DFT results

At the PBEsol ΔSCF on r²SCAN+rVV10 geometries level, a surface Zr atom (bonded to 4 O and 2 F; 1.1 Å below the surface's top heavy atom; one of 4 alike) of F-terminated monoclinic ZrO$_2$(001) (7.5 bridging F/nm²) (remark: its lab check passed, but had no case like this; its calibration, in a metal, may not carry over; less sure for a transition metal in a compound) shows a Zr 3d5/2 ionization potential (IP, relative to vacuum, aligned to one experimental line) of 187.56 eV.